We ran vdW-DF-cx on LiEuPSe<sub>4</sub> in Ama2, No. 40 (remark: in its own antiferromagnetic order) and found that its net magnetic moment μ is 0.0 μB/atom.